First-principles data

crystal, space group, case, method, mean density of states in a window of roughly ±0.4 eV centred on E_F [states/eV per atom]
ZrTa2NbN4, P4mm, -, r2SCAN meta-GGA, 0.380
Mg6ZnAl, C2/m, -, HSE06 hybrid DFT, 0.313
HfTiAsP, P-6m2, "Si substituting for As (next to 6 Hf), 25% Si", WC, 0.459
La2Pt2Ga3Ge3, C2, -, DFT-LDA, 0.311